Simulation summary

rhombohedral CdHgAsCl [R3m], 1 GPa / RPBE / electronic DOS in a window of about ±0.2 eV centered on the Fermi energy 0.134 states/eV per atom
cubic CuZr [Pm-3m], [110] axis strained uniaxially by +0.5% / PBE / electronic DOS in a window of about ±0.2 eV centered on the Fermi energy 1.331 states/eV per atom / average Fermi velocity 3.040 10⁵ m/s